Compound	Space group	Method	Cell length a [Å]	b [Å]	Cell parameter along the c axis [Å]	ρ [g/cm3]	Average nearest-neighbor distance [Å]
ordered Zr0.25Ti0.75N	Cmmm	PBE	6.139	8.691	3.076	5.885	2.147